Computed values

When the (010) surface of Ca2Mg3Au2Ga [Cm] (8.7 Å film) is calculated with HSE06 (remark: doubtful), the average DOS within approximately ±0.2 eV of the Fermi level is 0.475 states/eV per atom.
We ran HSE06 on the (101̄0) facet of rhombohedral Sc₂Au₄ZnGa [R3̄m, #166] (5.3 Å film) and found that its average DOS within approximately ±0.2 eV of the Fermi level is 0.469 states/eV per atom.
When the (100) facet of tetragonal Gd₂CoAl₄Ge₂ [I4/mmm, #139] (4.1 Å film) is calculated with r²SCAN, the average DOS within approximately ±0.2 eV of the Fermi level is 0.570 states/eV per atom, the spin polarisation in the vicinity of the Fermi level is -11.64 % and the largest atomic spin magnetic moment is 6.949 μ_B.
We ran PBEsol on the (112̄0) facet of rhombohedral LaPdAuAg [R3m, #160] (6.9 Å film) and found that its average DOS within approximately ±0.2 eV of the Fermi level is 0.494 states/eV per atom.
We ran r²SCAN on the (010) surface of Sc3P [Pnma] (4.1 Å film) and found that its average DOS within approximately ±0.2 eV of the Fermi level is 1.257 states/eV per atom.
We ran LDA on the (110) surface of ScPdAuZn [F-43m] (6.8 Å film) (remark: doubtful: the k-mesh, or the interpolation on it, may be too coarse) and found that its average DOS within approximately ±0.2 eV of the Fermi level is 0.608 states/eV per atom.
We ran LDA on rhombohedral SrMgPd₂ [R3̄m, #166] and found that its average DOS within approximately ±0.2 eV of the Fermi level is 0.408 states/eV per atom and its ⟨v_F⟩ is 5.923 10⁵ m/s.
We ran HSE06 on the (110) surface of AgAuPdSn [F-43m] (13.8 Å film) and found that its average DOS within approximately ±0.2 eV of the Fermi level is 0.277 states/eV per atom.
When the (0001) surface of Rh3Pt [P63/mmc] (8.8 Å film) is calculated with LDA, the average DOS within approximately ±0.2 eV of the Fermi level is 2.105 states/eV per atom.
We ran r²SCAN+SOC on the (100) surface of LaPtGa2Al [Imm2] (17.0 Å film) and found that its average DOS within approximately ±0.2 eV of the Fermi level is 0.531 states/eV per atom.
We ran PBEsol on the (11-20) surface of HfCu2 [P6/mmm] (10.6 Å film) and found that its average DOS within approximately ±0.2 eV of the Fermi level is 0.784 states/eV per atom.
We ran HSE06 on the (010) surface of TaVWSi6 [Fmm2] (11.9 Å film) and found that its average DOS within approximately ±0.2 eV of the Fermi level is 0.375 states/eV per atom.
We ran r²SCAN+D3(BJ) on the (001) surface of Ti8ZnSb2 [C2/m] (19.1 Å film) and found that its average DOS within approximately ±0.2 eV of the Fermi level is 1.171 states/eV per atom.
When the (110) surface of Sc3BC3 [P4/mmm] (4.7 Å film) is calculated with PBEsol, the average DOS within approximately ±0.2 eV of the Fermi level is 0.142 states/eV per atom.
When the (11-20) surface of CaPtP [P-6m2] (16.1 Å film) is calculated with v2-sregTM, the average DOS within approximately ±0.2 eV of the Fermi level is 0.496 states/eV per atom.
When a (101)-oriented film of FeAu₄ (about 8 Å thick ({551} on the underlying cubic axes), with Ag for the outermost Au) is calculated with LDA, the average DOS within approximately ±0.2 eV of the Fermi level is 0.670 states/eV per atom, the spin polarisation in the vicinity of the Fermi level is -47.14 % and the largest atomic spin magnetic moment is 2.955 μ_B.